Calculated properties

r2SCAN meta-GGA run on palladium monosilicide (No. 62), cleavage along the (001) plane, MnP-type cell with c > a > b, cleaved at a 0.89 Å layer spacing, leaving Si atoms topmost on each face finished: decohesion energy without relaxation at a separation of 0.15 Å beyond the equilibrium interplanar spacing = 0.114 J/m^2, decohesion energy without relaxation at a separation of 0.3 Å beyond the equilibrium interplanar spacing = 0.377 J/m^2, decohesion energy without relaxation at a separation of 0.45 Å beyond the equilibrium interplanar spacing = 0.715 J/m^2, decohesion energy without relaxation at a separation of 0.55 Å beyond the equilibrium interplanar spacing = 0.955 J/m^2, decohesion energy without relaxation at a separation of 0.6 Å beyond the equilibrium interplanar spacing = 1.075 J/m^2, decohesion energy without relaxation at a separation of 0.8 Å beyond the equilibrium interplanar spacing = 1.541 J/m^2
r2SCAN+rVV10//rev-vdW-DF2 run on CO adsorbed on Si-terminated NiSi2(111) with 15.6 × 10¹⁴ atoms/cm² of predeposited Si, cell cross-section 1.15 nm^2 (remark: the same calculation in rev-vdW-DF2 missed its lab check on clean surfaces; it binds differently on the clean surface) finished: change in E_ads with respect to the pristine surface (positive = less strongly bound) = 0.19 eV
RPBE//rev-vdW-DF2 run on the reaction SiH3Br* → SiH3* + Br* on Si-terminated HfSi(210) (axes b < c < a) (remark: not checked against measurements) finished: reaction energy with each species adsorbed separately = -0.43 eV
binary-encounter-Bethe (BEB) theory on G0W0 levels//ωB97X-D3(BJ) run on gaseous Et2O, name: diethyl ether (remark: not checked against measurements) finished: Maxwellian-averaged ionization rate coefficient at an electron temperature of 2 eV = 1.9e-16 m³/s, Maxwellian-averaged ionization rate coefficient at an electron temperature of 3 eV = 1.9e-15 m³/s, Maxwellian-averaged ionization rate coefficient at an electron temperature of 5 eV = 1.4e-14 m³/s, Maxwellian-averaged ionization rate coefficient at an electron temperature of 10 eV = 8.5e-14 m³/s
r2SCAN meta-GGA run on amorphous indium-gallium oxide (1:2 In:Ga), 12 O atoms (those within 4 Å of the defect) at an O vacancy (charge 0; the missing O was bonded to 2 In and 1 Ga; nearest metals Ga at 1.4 Å, In at 2.1 Å, In at 2.5 Å, Ga at 2.9 Å and Ga at 3.3 Å) (remark: not checked against measurements; a learned potential made the glass) finished: average initial-state O 1s core-level binding energy shift relative to the same atoms in the defect-free structure = 0.05 eV
LAK on r2SCAN geometries run on amorphous In-Ga-Zn oxide (In:Ga:Zn = 1:1:4), Zn atom (bonded to 5 O at 1.98 to 2.34 Å), defect-free, quenched sample 5 (remark: such values missed their lab check; a learned potential made the glass) finished: ⁶⁷Zn NQCC (C_Q) = 29.6 MHz
PBE0-D3(BJ)/SMD//B3LYP-D4 with 12 explicit outer waters run on aqueous-phase ligand exchange between [Hf(C6H4O2)(OH)2(H2O)2] and C6H6O2 yielding [Hf(C6H4O2)2(H2O)3] + H2O, ligand, in any protonation state: catecholate (remark: not checked against measurements, and ωB97M-V/SMD's mean absolute error on binding constants is 2.5 log units) finished: log10(Keq) at T = 25 °C = 6.2
r2SCAN with semicore states run on amorphous mixed oxide of indium, gallium and zinc in the atomic proportions 2:1:3, O atom (bonded to 1 Ga and 3 Zn at 1.87 to 2.20 Å), undefected host, quenched structure no. 4 (remark: such values missed their lab check; a learned potential made the glass) finished: oxygen-17 quadrupolar coupling C_Q = -2.60 MHz
RPBE//r2SCAN+rVV10 run on SiO2(101) (α-cristobalite, 4.9 single silanols/nm²), reaction Zn-O-H* + SiCl4 → Zn-O-SiCl3* + HCl (next cycle's ligand exchange; following O-H* + ZnMe2 → O-ZnMe* + CH4 and then O-ZnMe* + H2O → O-Zn(OH)* + CH4; the grafted Zn is bonded to one O and one OH of the surface), slab area 1.63 nm² per cell (remark: not checked against measurements; other bonds change too) finished: energy of the separated products relative to the separated reactants = -0.15 eV, reaction energy from isolated reactants to adsorbed products (before desorption) = -0.17 eV, volatile by-product desorption energy = 0.01 eV
r2SCAN+rVV10//rev-vdW-DF2 run on cyclo[CH(SiCl)CHCHCHCH]* dissociating to (Cp)* + SiCl* on the molybdenum/silicon-terminated tetragonal MoSi2(110) surface (remark: the same calculation in rev-vdW-DF2 missed its lab check) finished: barrier height from the adsorbed reactant to the transition state = 0.92 eV
LAK on r2SCAN geometries run on amorphous Ga2O3 (a-Ga2O3), O atom (bonded to 3 Ga; 2.74 Å from the defect) at an O vacancy (charge +2; the missing O was bonded to 3 Ga; nearest metals Ga at 1.8 Å, Ga at 2.5 Å, Ga at 2.5 Å, Ga at 2.5 Å and Ga at 3.1 Å) (remark: such values missed their lab check; a learned potential made the glass; includes a lasting rearrangement of the glass) finished: oxygen-17 quadrupolar coupling C_Q = 5.60 MHz
HISS run on V_O + S near the interface of a-HfO2 on a-In2O3, depth in a-In2O3 = 0.6 Å, relative to interface 1 (remark: one site in one model; a metastable level in HSE06; includes a wider rearrangement of the stack; its depth differs with its charge; the same calculation in HSE06 missed its lab check) finished: (+1/0) charge transition level above the VBM of amorphous In2O3 = 1.47 eV
r2SCAN on PBEsol geometries run on nickel monosilicide (No. 62), random substitution of nickel by copper, 12.0 defects per 100 lattice sites, i.e. 24% of the Ni sublattice (remark: a cell changed shape, which a film might not allow) finished: estimated relative weight of Ni states in the Fermi-level PDOS = 66 %, estimated relative weight of Si states in the Fermi-level PDOS = 23 %, estimated relative weight of Cu states in the Fermi-level PDOS = 12 %
harmonic transition-state theory on RPBE//rev-vdW-DF2 run on the reaction Pt(CH3)2(CO)2* → Pt(CH3)(CO)2* + CH3* on Si-terminated PtSi(011) (axes b < a < c) precovered with 3.8 CH3 per nm², 1.58 nm² cell (remark: may be too fast, as any rise to the separated fragments isn't counted) finished: log10 of the reactive uptake coefficient at 300 °C, excluding site blocking by the layer = -12.1
optB88-vdW//rev-vdW-DF2 run on the reaction SiCl2F2* → SiCl2F* + F* on Si-terminated ZrSi2(021) (axes c < a < b) (remark: the same calculation in rev-vdW-DF2 missed its lab check; DFT didn't follow the whole path) finished: barrier height from the adsorbed reactant to the transition state = 0.54 eV, apparent activation energy relative to the gas-phase reactant = 0.14 eV
r2SCAN+rVV10 run on cation-deficient wurtzite AlN with 2.08% of cation sites vacant to compensate O on 6.25% of anion sites, (0001) film at -2% biaxial strain, Al47N45O3 cell, uniform polarization reversal through the layered hexagonal structure (remark: not checked against measurements) finished: ferroelectric switching barrier = 566.6 meV per formula unit, ΔE(reversed − initial), same dopant site occupancy = 0.0 meV per formula unit